Simulation summary

| compound | space group | system | theory | Seebeck coefficient at 900 K (doping 1e+18 per cm³) [μV/K] | Seebeck coefficient at 900 K (doping 1e+19 per cm³) [μV/K] | Seebeck coefficient at 900 K (doping 1e+20 per cm³) [μV/K] | Seebeck coefficient at 900 K (doping 1e+21 per cm³) [μV/K] |
|---|---|---|---|---|---|---|---|
| GaSnO4B | Pnma, #62 | conduction electrons | r2SCAN+SOC | -762 | -564 | -365 | -166 |
| MgCaBaAsP | Cmc21, #36 | conduction electrons | HSE06+SOC | -548 | -352 | -174 | -81 |